Computed values

We ran GGA-PBEsol on SrCuTeO6 (P-31c) (+1.6% biaxial strain in the (0001) plane) and found that its volume is 13.7 Å³ per atom.
We ran r²SCAN on Zn3Pb3SeTe5 (#8) (on the lattice of Pb3Cd3SeTe5) and found that its computed band gap is 0.31 eV.
We ran r²SCAN on Mn2Al (I4/mmm) (+0.5% biaxial strain in the (110) plane) and found that its strain normal to the (110) plane is -0.302 %.
We ran PET-OMat-S (machine-learned potential) on GaCoRuZr (#216) and found that its lowest optical phonon at the zone centre (negative if imaginary) is 181.3 cm⁻¹.
We ran GGA-PBEsol on HfSi4C5 (R3m) and found that its hole mass (harmonic mean over directions) is 0.652 m_e.
When Zn2NiO4 (#74) is calculated with PBEsol+DMFT, the computed band gap is 0.00 eV.
We ran GGA-PBEsol on CuAgBr6 (#148) and found that its volume is 25.8 Å³ per atom.
We ran PBEsol+D3 on CdZnGeSe4 (I-4) (-4.5% biaxial strain in the (001) plane) and found that its mean electron mass is 0.12 electron masses.